First-principles data

PBEsol on HSE06 geometries predicts that a Si-for-B substitution (SiB) in hexagonal boron nitride (experimental lattice constants, 0 charge state, S = 1/2, approximate C_3v symmetry) has a spin population summed over all B atoms of 0.14 electrons, a spin population summed over all N atoms of 0.32 electrons and a spin population summed over all Si atoms of 0.55 electrons.